Relaxed structures from a DFT study of interstitial O at the coherent twin boundary on (112) in Ta (Im-3m)

They can include metastable forms and reference structures, such as a clean host or a free molecule. Learned potentials proposed many of the starting structures, and made any amorphous part.

A guest at one site (OTa156), relaxed in r2SCAN with the slip held:
157
Lattice="0 -9.348 0 8.5867 4.674 0 0 0 35.1495" pbc="T T T"
Ta 0.408 -6.871 0.532
Ta 3.431 -7.032 0.638
Ta 0.537 -2.351 0.647
Ta 3.43 -2.432 0.612
Ta 6.238 -2.351 0.632
Ta 6.29 2.358 0.647
O 1.866 -8.277 1.213
Ta 2.452 -4.732 1.988
Ta 5.325 -4.719 1.983
Ta 8.196 -4.714 2.005
Ta 5.411 -0.037 2.011
Ta 8.174 0.003 1.998
Ta 2.728 -0.364 2.203
Ta 1.521 -7.099 3.29
Ta 7.254 -2.374 3.336
Ta 1.46 -2.46 3.41
Ta 4.391 -2.424 3.386
Ta 4.384 2.294 3.376
Ta 7.208 2.327 3.357
Ta 0.515 -4.728 4.717
Ta 3.369 -4.73 4.715
Ta 6.239 -4.688 4.691
Ta 0.528 -0.041 4.714
Ta 6.264 -0.029 4.727
Ta 3.423 -0.049 4.811
Ta 2.393 -7.03 6.059
Ta 2.394 -2.379 6.092
Ta 5.272 -2.36 6.087
Ta 8.132 -2.359 6.053
Ta 5.26 2.333 6.074
Ta 8.117 2.323 6.069
Ta 1.43 -4.691 7.385
Ta 4.287 -4.689 7.385
Ta 7.15 -4.678 7.367
Ta 1.432 -0.014 7.378
Ta 4.306 -0.015 7.4
Ta 7.165 -0.01 7.374
Ta 0.564 -7.023 8.771
Ta 3.424 -7.02 8.776
Ta 3.418 -2.354 8.784
Ta 0.562 -2.346 8.78
Ta 6.288 -2.348 8.779
Ta 6.291 2.336 8.777
Ta 2.018 -4.692 10.128
Ta 4.877 -4.687 10.129
Ta 7.738 -4.685 10.123
Ta 2.015 -0.012 10.127
Ta 4.879 -0.012 10.13
Ta 7.742 -0.015 10.12
Ta 0.021 -7.027 11.526
Ta 2.884 -7.025 11.529
Ta 0.02 -2.352 11.527
Ta 2.883 -2.352 11.532
Ta 5.745 -2.354 11.531
Ta 5.746 2.324 11.528
Ta 0.971 -4.69 12.833
Ta 3.833 -4.69 12.836
Ta 6.696 -4.689 12.834
Ta 0.972 -0.015 12.833
Ta 3.834 -0.015 12.834
Ta 6.696 -0.015 12.83
Ta 1.938 -7.024 14.185
Ta 1.937 -2.351 14.186
Ta 4.8 -2.35 14.186
Ta 7.662 -2.35 14.184
Ta 4.8 2.324 14.186
Ta 7.662 2.323 14.184
Ta 0.035 -4.685 15.532
Ta 2.898 -4.685 15.534
Ta 5.76 -4.685 15.534
Ta 0.036 -0.011 15.532
Ta 2.898 -0.011 15.533
Ta 5.76 -0.011 15.533
Ta 0.988 -7.02 16.88
Ta 3.851 -7.019 16.881
Ta 0.988 -2.345 16.88
Ta 3.85 -2.345 16.881
Ta 6.713 -2.345 16.88
Ta 6.713 2.328 16.88
Ta 1.935 -4.679 18.229
Ta 4.797 -4.679 18.229
Ta 7.659 -4.679 18.228
Ta 1.935 -0.005 18.228
Ta 4.797 -0.005 18.229
Ta 7.659 -0.005 18.228
Ta 0.019 -7.012 19.577
Ta 2.881 -7.012 19.577
Ta 0.019 -2.338 19.576
Ta 2.881 -2.338 19.577
Ta 5.744 -2.338 19.577
Ta 5.743 2.336 19.577
Ta 0.969 -4.67 20.924
Ta 3.831 -4.671 20.925
Ta 6.693 -4.671 20.924
Ta 0.969 0.004 20.924
Ta 3.831 0.004 20.924
Ta 6.693 0.003 20.924
Ta 1.92 -7.002 22.272
Ta 1.92 -2.328 22.272
Ta 4.783 -2.328 22.271
Ta 7.645 -2.329 22.272
Ta 4.782 2.345 22.271
Ta 7.644 2.346 22.271
Ta 0.018 -9.333 23.624
Ta 0.017 -4.658 23.624
Ta 2.88 -4.658 23.624
Ta 5.742 -4.659 23.624
Ta 2.88 0.015 23.624
Ta 5.742 0.015 23.623
Ta 0.963 -6.988 24.933
Ta 3.824 -6.987 24.932
Ta 0.963 -2.314 24.931
Ta 3.826 -2.314 24.931
Ta 6.688 -2.314 24.932
Ta 6.687 2.36 24.932
Ta 1.805 -4.641 26.326
Ta 4.666 -4.644 26.328
Ta 7.528 -4.643 26.33
Ta 1.803 0.032 26.328
Ta 4.663 0.032 26.328
Ta 7.528 0.032 26.329
Ta 0.339 -6.969 27.675
Ta 3.2 -6.97 27.676
Ta 0.338 -2.293 27.672
Ta 3.201 -2.295 27.674
Ta 6.063 -2.295 27.674
Ta 6.062 2.381 27.674
Ta 2.346 -4.627 29.077
Ta 5.207 -4.627 29.08
Ta 8.07 -4.625 29.086
Ta 2.345 0.046 29.082
Ta 5.208 0.049 29.076
Ta 8.07 0.053 29.082
Ta 1.405 -6.964 30.381
Ta 4.269 -6.966 30.387
Ta 1.4 -2.286 30.381
Ta 4.263 -2.288 30.378
Ta 7.127 -2.282 30.378
Ta 7.128 2.391 30.383
Ta 0.449 -4.619 31.727
Ta 3.319 -4.631 31.728
Ta 6.189 -4.635 31.74
Ta 0.464 0.041 31.742
Ta 3.31 0.035 31.739
Ta 6.167 0.05 31.725
Ta 8.101 -2.292 33.042
Ta 2.394 -6.974 33.074
Ta 2.384 -2.318 33.071
Ta 5.246 -2.313 33.07
Ta 5.259 2.368 33.1
Ta 8.116 2.387 33.08
Ta 4.339 -4.668 34.418
Ta 1.456 -4.632 34.409
Ta 7.221 -4.645 34.442
Ta 4.373 -0.024 34.425
Ta 7.183 0.026 34.423
Ta 1.507 0.017 34.483
